a Si vacancy with added H near the interface of SiO2 on the polar faces of 4H-SiC, 0.7 Å into the 4H-SiC from interface 1, the Si face, (0001), of 4H-SiC against SiO2
functional: r²SCAN
remark: one site in one model; shallow levels aren't counted; the passivant doesn't stay bonded at the defect; the defect moves or rebonds away from this site; includes a wider rearrangement of the stack; its depth differs with its charge; a broken-symmetry spin state
favoured charge state with the Fermi energy at the 4H-SiC VBM: 3 e
stable charge state at the CBM of 4H-SiC: -3 e